Calculated properties

NiSe2 (Pa-3), P substituting for Se, 1 in 16 by PBEsol → density of states N(E) averaged over approximately EF ± 0.4 eV 0.591 states/eV per atom
MnP-type platinum monosilicide, neutral Si self-interstitial, 32-atom cell by PBEsol → density of states N(E) averaged over approximately EF ± 0.4 eV 0.314 states/eV per atom